1. SiBr2F2 (C2/c): r2SCAN+rVV10 mean atomic volume 23.9 Å³ per atom
2. Ag2BeSnTe4 (I-42m), Cl_i center: r2SCAN+rVV10 (remark: with the framework broken) binding energy Eb of one inserted Cl atom 0.24 eV
3. FeBe12 (I4/mmm): r²SCAN maximum local moment m_max 2.20 Bohr magnetons, μ_0M_s 0.00 T, absolute spin polarisation at the Fermi level 0.00 %, FM stabilisation energy against the most favourable competing order -82 meV per magnetic atom
4. La2HgO2S2 (C2/m): r²SCAN magnetization M 0.00 Bohr magnetons per atom